First-principles data

Compound; Space group; System; Method; Remark; d_min(Rh–Rh) at peak stress (neighbor pairs of the unstrained lattice) [Å]; d_max(Rh–Rh) at peak stress over the neighbour pairs of the undeformed lattice [Å]
cubic Rh; Fm-3m; under uniaxial compression along [100], all other stress components relaxed; DFT-r2SCAN; past the first instability in r2SCAN; 2.61; 2.83